Simulation summary

Cu (Fm-3m), Ta-S pair (Ta on Cu's site and S on Cu's site), 108-site supercell, 3.94 Å apart, on lattice sites 3.57 Å apart, sharing no host neighbours; PBEsol on rescaled r2SCAN geometries (remark: the same calculation in r2SCAN missed its lab check on indium's pairs in Cu and Ag; the interaction reaches far, so further shells and periodic images may matter); binding energy Eb (positive values indicate an attractive interaction): -0.174 eV
NiSi (Pnma), Al-C pair (Al on Si's site and C off-centre on a vacant Ni site), MnP type structure, 96-site supercell, 2.17 Å apart, on lattice sites 2.36 Å apart, sharing 2 host neighbours, C beside 3 Si and 1 Ni; PBEsol on rescaled r2SCAN geometries (remark: not checked against measurements; may include binding to the vacancy beside C; the interaction reaches far, so further shells and periodic images may matter); binding energy Eb (positive values indicate an attractive interaction): 0.259 eV
Ru (elemental ruthenium) (No. 194), Ti_Ru-B_i pair, 96-site supercell, 4.51 Å apart, sharing 1 host neighbour, B beside 6 Ru; DFT-r2SCAN (remark: not checked against measurements); binding energy Eb (positive values indicate an attractive interaction): 0.066 eV
Rh (elemental rhodium) (No. 225), Ti_Rh-O_i pair, 108-site supercell; RPBE on rescaled r2SCAN geometries (remark: not checked against measurements; the interaction reaches far, so further shells and periodic images may matter); binding energy Eb in the most energetically favorable arrangement identified (positive values indicate attraction): 0.797 eV
Mo (Im-3m), C-O pair (interstitial C and interstitial O), 108-site supercell, 2.90 Å apart, sharing 1 host neighbour, C beside 6 Mo, O beside 5 Mo; DFT-r2SCAN (remark: not checked against measurements; the interaction reaches far, so further shells and periodic images may matter); binding energy Eb (positive values indicate an attractive interaction): 0.466 eV